underdense amorphous InGaZnO<sub>4</sub> of density 5.53 g/cm³, O atom (bonded to 1 Ga and 2 Zn; to 1 Ga and 3 Zn without the defect; 2.86 Å from the defect) at interstitial H (charge -1; as a hydroxyl; nearest metals Zn at 2.3 Å, Zn at 2.4 Å, Ga at 3.0 Å, In at 3.0 Å and Zn at 3.0 Å); LAK on r2SCAN geometries (remark: such values missed their lab check; a learned potential made the glass; metals trap two of the electrons, and in HSE06 such forms are almost never as stable as charge +1; includes a lasting rearrangement of the glass); nuclear quadrupole coupling constant C_Q of ¹⁷O: 4.44 MHz